First-principles data

- Al7P5As2 (space group R3m, #160), tellurium at the arsenic position (TeAs) (site 1 of 2), 1 in every 8 substituted: r2SCAN meta-GGA lattice constant a 3.923 Å, lattice constant c 67.23 Å, average of the 4 shortest interatomic distances from the doping site 2.651 Å, atomic volume change ΔΩ/Ω0 0.652 %
- geikielite (TiMgO3) (space group R-3, #148), tellurium at the titanium position (TeTi), 1 in every 8 substituted: HSE06 hybrid DFT lattice constant a 5.110 Å, lattice constant c 13.84 Å, average of the 6 shortest interatomic distances from the doping site 2.122 Å, atomic volume change ΔΩ/Ω0 2.474 %
- AlAu2Ca (space group P6_3/mmc, #194), hafnium at the calcium position (HfCa), 1 in every 8 substituted: r2SCAN meta-GGA lattice constant a 4.456 Å, lattice constant c 9.404 Å, average of the 8 shortest interatomic distances from the doping site 2.944 Å, atomic volume change ΔΩ/Ω0 -2.756 %
- GaAl3PAs3 (space group Cm, #8): r2SCAN meta-GGA lattice constant a 6.866 Å, cell length b 3.968 Å, lattice constant c 13.05 Å, theoretical density 3.796 g cm⁻³, mean distance to the closest neighbouring atom 2.422 Å, mean interatomic distance between aluminum and its 4 nearest neighbouring atoms 2.431 Å
- Ba2CuO3 (space group Immm): r2SCAN meta-GGA lattice constant a 3.801 Å, cell length b 4.117 Å, lattice constant c 13.05 Å, theoretical density 6.281 g cm⁻³, mean distance to the closest neighbouring atom 2.195 Å, shortest interatomic distance 1.914 Å
- AuMg2Ba (space group R3m, #160): r2SCAN meta-GGA lattice constant a 4.830 Å, lattice constant c 18.00 Å, theoretical density 5.246 g cm⁻³, mean distance to the closest neighbouring atom 2.962 Å, shortest interatomic distance 2.789 Å
- orthorhombic SnSe (space group Pnma, #62), chlorine at the selenium position (ClSe), 25% Cl substitution: r2SCAN+rVV10 lattice constant a 11.74 Å, cell length b 3.944 Å, lattice constant c 4.651 Å, average of the 3 shortest interatomic distances from the doping site 3.046 Å, atomic volume change ΔΩ/Ω0 -1.450 %
- stannite HgCu2GeTe4, thallium at the mercury position (TlHg), 1 in every 4 substituted: r2SCAN meta-GGA lattice constant a 6.238 Å, lattice constant c 11.95 Å, average of the 4 shortest interatomic distances from the doping site 2.981 Å, atomic volume change ΔΩ/Ω0 1.343 %
- CsK2Au3Sb2 (space group R-3m), Rb substituting for Cs, 1 in 4: r2SCAN meta-GGA lattice constant a 6.400 Å, lattice constant c 21.86 Å, average of the 18 shortest interatomic distances from the doping site 4.093 Å, atomic volume change ΔΩ/Ω0 -0.795 %
- La5NO2S4 (space group P-1, #2), arsenic at the nitrogen position (AsN), 1 in every 4 substituted: HSE06 hybrid DFT lattice constant a 4.136 Å, cell length b 8.249 Å, lattice constant c 16.70 Å, average of the 4 shortest interatomic distances from the doping site 2.749 Å, atomic volume change ΔΩ/Ω0 2.692 %
- Ge3Si13 (space group Pmm2): r2SCAN meta-GGA lattice constant a 3.879 Å, cell length b 7.758 Å, lattice constant c 10.94 Å
- PtSn2S3Se3 (space group P3m1, #156), gallium at the tin position (GaSn) (site 1 of 2), 25% Ga substitution: r2SCAN+D3(BJ) lattice constant a 3.669 Å, lattice constant c 17.19 Å, average of the 6 shortest interatomic distances from the doping site 2.551 Å, atomic volume change ΔΩ/Ω0 -3.271 %
- Co3Ni (space group I4/mmm): r2SCAN meta-GGA lattice constant a 3.514 Å, lattice constant c 6.924 Å
- Zn2HgCdTe4 (space group Amm2, #38), lithium at the mercury position (LiHg), 1 in every 4 substituted: r2SCAN meta-GGA lattice constant a 4.433 Å, cell length b 8.888 Å, lattice constant c 12.75 Å, average of the 4 shortest interatomic distances from the doping site 2.709 Å, atomic volume change ΔΩ/Ω0 -1.333 %
- Ir5Ru (space group Cmmm, #65): r2SCAN meta-GGA lattice constant a 3.832 Å, cell length b 11.50 Å, lattice constant c 3.833 Å
- Mo3TiS2Te6 (space group P3m1, #156), selenium at the tellurium position (SeTe) (site 1 of 6), 1 in every 24 substituted: r2SCAN+rVV10 lattice constant a 3.470 Å, lattice constant c 27.37 Å, average of the 3 shortest interatomic distances from the doping site 2.512 Å, atomic volume change ΔΩ/Ω0 -0.478 %